DFT results

Calculations on Li2In4Bi2SeS3 [C2] with DFT-LDA (remark: doubtful: it includes the strain energy of another functional's geometry) yield a mixing enthalpy with respect to I-4m2 LiIn2BiSe2 and I-4m2 LiIn2BiS2 of 0.370 meV per atom.